First-principles data

Q: What does r2SCAN+rVV10 shifted to the HSE06 gap give for strontium scandium telluride (SrSc$_2$Te$_4$) (Cmcm, orthorhombic)?
A: The index of refraction for a-polarized light (589 nm) is 3.80, the RI at 589 nm (along b) is 3.67 and the refractive index n$_c$ at 589 nm is 3.82.

Q: What does r2SCAN+U shifted to the HSE06 gap give for Li$_6$MnFe(CO$_3$)$_2$(PO$_4$)$_2$ (Pm, monoclinic)?
A: The RI at 589 nm (along b) is 1.60, the principal refractive index at 589 nm (34° from a) is 1.67 and the refractive index at 589 nm at 27° to the c axis is 1.69.